First-principles data

Q: What does transition-state theory on optB88-vdW//r2SCAN+rVV10 give for the reaction O-H* + InMe3 → O-InMe2* + CH4 (InMe3 = trimethylindium) at a full inhibitor layer of butanethiol (bound by BuSH + OH* → C4H9S* + H2O; 3.3 per nm²) on amorphous HfO2 with 6.7 OH per nm² (1.19 nm² cell, gas at 10 Pa) (remark: not checked against measurements; one patch of a glass that a learned potential made; with estimated vibrations)?
A: The Arrhenius activation energy referenced to the adsorbed state at 250 °C is 0.68 eV, the log10 of the first-order rate constant for reaction of the adsorbed species, in s⁻¹, at 250 °C is 6.6, the log10(k_−1/s⁻¹) for the reverse step at 250 °C is -6.8, the Ea,des of the gaseous product at 250 °C (Arrhenius) is 0.09 eV, the log10 of the first-order rate constant for desorption of the gaseous product in s⁻¹ at 250 °C is 12.0 and the log10 of the reactive uptake coefficient at 250 °C is -3.2.

Q: What does transition-state theory on rev-vdW-DF2//r2SCAN+rVV10 give for the reaction MoO2Cl2 → MoO2Cl* + Cl* at a full inhibitor layer of (dimethylamino)trimethylsilane (bound by SiMe3(NMe2) → SiC3H9* + C2H6N*; 1.2 per nm²) on W(110)-(2×1)-O (0.5 ML, threefold hollow sites) (1.70 nm² cell, gas at 10 Pa) (remark: not checked against measurements; an unconfirmed saddle; with estimated vibrations)?
A: The Arrhenius activation energy referenced to the adsorbed state at 400 °C is 0.21 eV, the log10 of the first-order rate constant for reaction of the adsorbed species, in s⁻¹, at 400 °C is 11.7, the log10(k_−1/s⁻¹) for the reverse step at 400 °C is 10.0 and the log₁₀ of the forward reaction rate per surface site (s⁻¹) at 400 °C, back reaction ignored is 4.2.

Q: What does transition-state theory on rev-vdW-DF2//r2SCAN+rVV10 give for the reaction [C5H7O2]* + Mo(C6H6)2 → [C5H7O2]Mo(C6H6)* + C6H6 at a full inhibitor layer of acetylacetone (enol) (bound by Hacac → C5H7O2* + ½ H2; 3.4 per nm²), less one molecule per cell, on clean TiN(100) surface (1.78 nm² cell, gas at 10 Pa) (remark: not checked against measurements; its electronic state is in doubt; the top may be a constrained point on the way into the layer; with estimated vibrations)?
A: The Arrhenius activation energy referenced to the adsorbed state at 250 °C is 1.33 eV and the log10 of the first-order rate constant for reaction of the adsorbed species, in s⁻¹, at 250 °C is -0.1.

Q: What does transition-state theory on rev-vdW-DF2//r2SCAN+rVV10 give for the reaction HfCp(OMe)3 → Hf(C5H5)(OMe)2* + OMe* (HfCp(OMe)3 = (cyclopentadienyl)trimethoxohafnium) at a full inhibitor layer of acetic acid (bound by AcOH → C2H3O2* + ½ H2; 6.7 per nm²), less one molecule per cell, on clean Cu(111) surface (1.48 nm² cell, gas at 10 Pa) (remark: not checked against measurements; the inhibitors move aside, over an unknown barrier; with estimated vibrations)?
A: The Arrhenius activation energy referenced to the adsorbed state at 250 °C is 1.15 eV, the log10 of the first-order rate constant for reaction of the adsorbed species, in s⁻¹, at 250 °C is -0.6, the log10(k_−1/s⁻¹) for the reverse step at 250 °C is 2.0 and the log₁₀ of the forward reaction rate per surface site (s⁻¹) at 250 °C, back reaction ignored is -9.9.

Q: What does transition-state theory on HSE06-D3(BJ)//r2SCAN+rVV10 give for the reaction [C4H9S]* + HfCl4 → Cl* + [C4H9S]HfCl3 at a full inhibitor layer of butanethiol (bound by BuSH + NH2* → C4H9S* + NH3; 3.4 per nm²) on dimerized Si(100)-(2×1) slab bearing one NH2 per dimer along one side of the row and one H per dimer along the other (1.18 nm² cell, gas at 10 Pa) (remark: not checked against measurements; an unconfirmed saddle; with estimated vibrations)?
A: The Arrhenius activation energy referenced to the adsorbed state at 250 °C is 1.44 eV, the log10 of the first-order rate constant for reaction of the adsorbed species, in s⁻¹, at 250 °C is -0.8, the log10(k_−1/s⁻¹) for the reverse step at 250 °C is 6.9 and the log10 of the reactive uptake coefficient at 250 °C is -7.8.

Task: estimate the transition-state theory on r2SCAN+rVV10 result for the reaction Ru(EtCp)2 → C14H17Ru* + H* (by C-H scission; Ru(EtCp)2 = bis(ethylcyclopentadienyl)ruthenium) at a full inhibitor layer of butyl(dimethylamino)dimethylsilane (bound by SiMe2(nBu)(NMe2) → SiC8H20N* + ½ H2; 1.9 per nm²), less one molecule per cell, on clean Ru(0001) surface (1.57 nm² cell, gas at 10 Pa) (remark: not checked against measurements; an unconfirmed saddle; the inhibitors move aside, over an unknown barrier; with estimated vibrations).
Answer: Arrhenius activation energy referenced to the adsorbed state at 250 °C 0.77 eV, log₁₀ of the Arrhenius prefactor for the surface reaction starting from the adsorbed state, in s⁻¹, at 250 °C 13.1, log10 of the first-order rate constant for reaction of the adsorbed species, in s⁻¹, at 250 °C 5.7, log10(k_−1/s⁻¹) for the reverse step at 250 °C -12.4 and log10 of the reactive uptake coefficient at 250 °C -1.3

Q: What does transition-state theory on HSE06-D3(BJ)//r2SCAN+rVV10 give for the reaction O-H* + Si(nBu)(OH)3 → O-Si(nBu)(OH)2* + H2O (Si(nBu)(OH)3 = butyltrihydroxysilane) on amorphous SiO2 with 4.1 OH per nm² (1.45 nm² cell, gas at 10 Pa) (remark: r2SCAN+rVV10 missed its lab check on sticking probabilities; one patch of a glass that a learned potential made; the slab has a lower form; with estimated vibrations)?
A: The Arrhenius activation energy referenced to the adsorbed state at 250 °C is 1.25 eV, the log10(k_−1/s⁻¹) for the reverse step at 250 °C is -2.9 and the log10 of the reactive uptake coefficient at 250 °C is -6.8.